r2SCAN ΔSCF on r2SCAN+rVV10 geometries gives an N atom (bonded to 2 C, and to Hf of the surface) of intact adsorbed pyridine on hydroxylated monoclinic HfO2(001) surface (7.6 bridging OH/nm²) (adsorbed at an areal density of 0.95/nm²) (remark: not checked against measurements) a N 1s BE shift from N bonded to 2 C in gaseous pyridine of 0.34 eV, an initial-state part of the N 1s shift (relative to N bonded to 2 C in gaseous pyridine) of 1.76 eV and a final-state (screening) part of the N 1s shift (relative to N bonded to 2 C in gaseous pyridine) of -1.42 eV.